DFT results

Formula	Case	Method	Remark	Relative weight of the specified vibration in the band [%]
pristine β-Si3N4(0001)	band of the antisymmetric deformation of CH3 bonded to N (4 modes per cell) at the reacting site after the step SiMe3(NMe2) → SiMe3* + NMe2*, supercell cross-section 1.5 nm²	r2SCAN+rVV10	the product may have lower forms	77